{"formula": "monoclinic gallium(III) oxide", "case": "K_{Ga}, at the 4i position with 6 O nearest neighbours at 2.00 Å on average", "xc": "HSE06", "remark": "the host's gap may be too narrow", "E(0/-1) - E_VBM [eV]": 0.64, "E_CBM - E(0/-1) [eV]": 3.59}